chlorinated (-111) facet of m-HfO2 carrying 9.2 Cl per square nanometre, ligand transfer Cl* + SiI(CH3)3 → I* + SiCl(CH3)3, which hands I to a top Hf atom (originally bonded to 4 O and 3 Cl), 1.31 nm² cell / r2SCAN+rVV10 (remark: a far lower form of the product probably exists; includes the strain of a crowded layer) / r(I–Hf) for the newly formed bond, product 2.87 Å